Ag14 Ga1 In1 (Amm2, No. 38) by r²SCAN -> n(Ga 4s) per atom summed over filled states 1.4, barycentre of the filled part of the Ga 4s band referenced to the Fermi energy -6.23 eV, n(Ga 4p) per atom summed over filled states 2.6, barycentre of the filled part of the Ga 4p band referenced to the Fermi energy -3.40 eV
SrPd3As2 (C2/m) by r²SCAN -> n(Pd 4d) per atom summed over filled states 9.3, barycentre of the filled part of the Pd 4d band referenced to the Fermi energy -3.22 eV, n(As 4s) per atom summed over filled states 1.7, barycentre of the filled part of the As 4s band referenced to the Fermi energy -11.66 eV, n(As 4p) per atom summed over filled states 3.8, barycentre of the filled part of the As 4p band referenced to the Fermi energy -3.93 eV
Al4 Ba2 Cu1 Ga3 (P-4m2, No. 115) by r²SCAN -> n(Ba 5p) per atom summed over filled states 5.9, barycentre of the filled part of the Ba 5p band referenced to the Fermi energy -13.32 eV, n(Cu 3d) per atom summed over filled states 9.7, barycentre of the filled part of the Cu 3d band referenced to the Fermi energy -3.00 eV, n(Ga 4s) per atom summed over filled states 1.1, barycentre of the filled part of the Ga 4s band referenced to the Fermi energy -6.51 eV
Ga3 Ge1 La2 Rh4 (P-4m2, No. 115) by r²SCAN -> n(La 5d) per atom summed over filled states 2.0, barycentre of the filled part of the La 5d band referenced to the Fermi energy -2.72 eV, n(La 4f) per atom summed over filled states 0.2, barycentre of the filled part of the La 4f band referenced to the Fermi energy -1.79 eV, n(Rh 4d) per atom summed over filled states 8.4, barycentre of the filled part of the Rh 4d band referenced to the Fermi energy -2.48 eV
Be1 Ge1 Sb2 (I-42d, No. 122) by r²SCAN+rVV10 -> n(Sb 5p) per atom summed over filled states 3.2, barycentre of the filled part of the Sb 5p band referenced to the valence band edge Ev -3.27 eV
F6 Hg1 Si1 (R-3, No. 148) by r²SCAN -> n(Hg 5d) per atom summed over filled states 10, barycentre of the filled part of the Hg 5d band referenced to the valence band edge Ev -3.13 eV, n(Si 3p) per atom summed over filled states 0.6, barycentre of the filled part of the Si 3p band referenced to the valence band edge Ev -4.55 eV, n(F 2p) per atom summed over filled states 5.7, barycentre of the filled part of the F 2p band referenced to the valence band edge Ev -2.48 eV
Ag4 In1 P10 (R3m, No. 160) by r²SCAN -> n(Ag 4d) per atom summed over filled states 9.8, barycentre of the filled part of the Ag 4d band referenced to the Fermi energy -4.29 eV, n(In 5s) per atom summed over filled states 1.3, barycentre of the filled part of the In 5s band referenced to the Fermi energy -5.25 eV, n(In 5p) per atom summed over filled states 1.9, barycentre of the filled part of the In 5p band referenced to the Fermi energy -3.37 eV
Ba4LuMn3O12 (R-3m) by r²SCAN+U -> n(Mn 3d) per atom summed over filled states 4.8, barycentre of the filled part of the Mn 3d band referenced to the Fermi energy -3.54 eV, n(O 2p) per atom summed over filled states 5.1, barycentre of the filled part of the O 2p band referenced to the Fermi energy -2.01 eV
Bi2 La2 Y1 (P4/mbm, No. 127) by r²SCAN+rVV10 -> n(Bi 6s) per atom summed over filled states 1.6, barycentre of the filled part of the Bi 6s band referenced to the Fermi energy -11.09 eV, n(Bi 6p) per atom summed over filled states 3.6, barycentre of the filled part of the Bi 6p band referenced to the Fermi energy -2.70 eV
La2 Ni1 P2 Pd1 (P-6m2, No. 187) by r²SCAN -> n(La 5d) per atom summed over filled states 2.1, barycentre of the filled part of the La 5d band referenced to the Fermi energy -3.03 eV, n(La 4f) per atom summed over filled states 0.2, barycentre of the filled part of the La 4f band referenced to the Fermi energy -2.15 eV, n(Ni 3d) per atom summed over filled states 8.9, barycentre of the filled part of the Ni 3d band referenced to the Fermi energy -1.89 eV
Cr1 K1 Mo2 O8 (P-3m1, No. 164) by r²SCAN+U -> n(O 2p) per atom summed over filled states 4.8, barycentre of the filled part of the O 2p band referenced to the valence band edge Ev -2.87 eV
I6 In2 Na1 Sc1 (R3, No. 146) by r²SCAN+rVV10 -> n(Sc 3d) per atom summed over filled states 1.6, n(In 5s) per atom summed over filled states 2.0, barycentre of the filled part of the In 5s band referenced to the valence band edge Ev -2.58 eV, n(In 5p) per atom summed over filled states 0.9, n(I 5p) per atom summed over filled states 5.4, barycentre of the filled part of the I 5p band referenced to the valence band edge Ev -1.97 eV
C19H18OS (P-1, No. 2) by r²SCAN+rVV10 -> n(C 2p) per atom summed over filled states 2.8, barycentre of the filled part of the C 2p band referenced to the valence band edge Ev -5.47 eV, n(H 1s) per atom summed over filled states 0.7, barycentre of the filled part of the H 1s band referenced to the valence band edge Ev -6.15 eV, n(O 2p) per atom summed over filled states 4.0, barycentre of the filled part of the O 2p band referenced to the valence band edge Ev -6.16 eV
Co1 Fe1 Ni1 Ti1 (Pmmm, No. 47) by r²SCAN -> n(Ti 3d) per atom summed over filled states 3.0, barycentre of the filled part of the Ti 3d band referenced to the Fermi energy -2.58 eV, n(Fe 3d) per atom summed over filled states 6.8, barycentre of the filled part of the Fe 3d band referenced to the Fermi energy -2.72 eV, n(Co 3d) per atom summed over filled states 7.8, barycentre of the filled part of the Co 3d band referenced to the Fermi energy -2.40 eV
Au1 Ga2 La1 Ni1 (P4/nmm, No. 129) by r²SCAN -> n(Au 5d) per atom summed over filled states 9.6, barycentre of the filled part of the Au 5d band referenced to the Fermi energy -4.87 eV, n(Ga 4s) per atom summed over filled states 1.2, barycentre of the filled part of the Ga 4s band referenced to the Fermi energy -6.39 eV, n(Ga 4p) per atom summed over filled states 2.3, barycentre of the filled part of the Ga 4p band referenced to the Fermi energy -2.71 eV
C9H14O5 (P21) by r²SCAN+rVV10 -> n(C 2p) per atom summed over filled states 2.6, barycentre of the filled part of the C 2p band referenced to the valence band edge Ev -4.64 eV, n(H 1s) per atom summed over filled states 0.7, barycentre of the filled part of the H 1s band referenced to the valence band edge Ev -4.70 eV, n(O 2p) per atom summed over filled states 4.5, barycentre of the filled part of the O 2p band referenced to the valence band edge Ev -3.53 eV
C6H2BrClI2 (P21, No. 4) by r²SCAN+rVV10 -> n(C 2p) per atom summed over filled states 3.0, n(H 1s) per atom summed over filled states 0.6, barycentre of the filled part of the H 1s band referenced to the valence band edge Ev -6.11 eV, n(I 5p) per atom summed over filled states 4.9, barycentre of the filled part of the I 5p band referenced to the valence band edge Ev -1.84 eV, n(Br 4p) per atom summed over filled states 5.0
S1 Sc1 Y1 (P3m1, No. 156) by r²SCAN -> n(Y 4d) per atom summed over filled states 2.1, barycentre of the filled part of the Y 4d band referenced to the Fermi energy -2.17 eV, n(Sc 3d) per atom summed over filled states 1.8, barycentre of the filled part of the Sc 3d band referenced to the Fermi energy -1.93 eV, n(S 3p) per atom summed over filled states 4.7, barycentre of the filled part of the S 3p band referenced to the Fermi energy -5.24 eV
C21H15NO8 (P1, No. 1) by r²SCAN+rVV10 -> n(N 2p) per atom summed over filled states 3.5, barycentre of the filled part of the N 2p band referenced to the valence band edge Ev -6.68 eV
La1 P1 Pd2 Sn1 (P4/nmm, No. 129) by r²SCAN -> n(La 5d) per atom summed over filled states 2.1, barycentre of the filled part of the La 5d band referenced to the Fermi energy -2.55 eV, n(La 4f) per atom summed over filled states 0.2, barycentre of the filled part of the La 4f band referenced to the Fermi energy -2.04 eV, n(Pd 4d) per atom summed over filled states 9.2, barycentre of the filled part of the Pd 4d band referenced to the Fermi energy -3.46 eV
Ac2 Rb3 Te6 Y1 (C2/m, No. 12) by r²SCAN+rVV10 -> n(Te 5s) per atom summed over filled states 1.7, barycentre of the filled part of the Te 5s band referenced to the valence band edge Ev -9.56 eV, n(Te 5p) per atom summed over filled states 4.8, barycentre of the filled part of the Te 5p band referenced to the valence band edge Ev -1.21 eV
Au2 Pd3 Zr2 (C2/m, No. 12) by r²SCAN -> n(Zr 4d) per atom summed over filled states 3.0, barycentre of the filled part of the Zr 4d band referenced to the Fermi energy -3.11 eV, n(Pd 4d) per atom summed over filled states 9.3, barycentre of the filled part of the Pd 4d band referenced to the Fermi energy -3.54 eV, n(Au 5d) per atom summed over filled states 9.6, barycentre of the filled part of the Au 5d band referenced to the Fermi energy -5.27 eV
IrPt3B2 (C2/m) by r²SCAN -> n(Ir 5d) per atom summed over filled states 7.9, barycentre of the filled part of the Ir 5d band referenced to the Fermi energy -3.85 eV, n(Pt 5d) per atom summed over filled states 8.9, barycentre of the filled part of the Pt 5d band referenced to the Fermi energy -3.89 eV, n(B 2p) per atom summed over filled states 2.5, barycentre of the filled part of the B 2p band referenced to the Fermi energy -5.66 eV
Pd4 Pt1 Sc5 (P4/mmm, No. 123) by r²SCAN -> n(Sc 3d) per atom summed over filled states 1.7, barycentre of the filled part of the Sc 3d band referenced to the Fermi energy -2.59 eV, n(Pd 4d) per atom summed over filled states 9.3, barycentre of the filled part of the Pd 4d band referenced to the Fermi energy -3.69 eV, n(Pt 5d) per atom summed over filled states 9.0, barycentre of the filled part of the Pt 5d band referenced to the Fermi energy -3.94 eV